Computed values

Sc₂HfAu intermetallic (#123) was studied in vdW-DF-cx, where its density of states within about 0.2 eV of the Fermi level equals 1.105 states/eV per atom and its mean Fermi velocity equals 2.790 10⁵ m/s. TaMo intermetallic (#38) was studied in DFT (PBEsol), where its density of states within about 0.2 eV of the Fermi level equals 0.745 states/eV per atom.